DFT results

bare Ru(0001), reaction CCTBA → C12H9Co2O6* + H* (by C-H scission; CCTBA = dicobalt hexacarbonyl tert-butylacetylene) at a full inhibitor layer of aniline (bound by aniline → C6H6N* + ½ H2; 1.9 per nm²), less one molecule per cell,, 1.57 nm² cell
functional: r²SCAN+rVV10
reacting C–H bond distance at the saddle point: 1.53 Å
reacting H–Ru bond distance at the saddle point: 1.64 Å
reacting C–Ru bond distance at the saddle point: 2.04 Å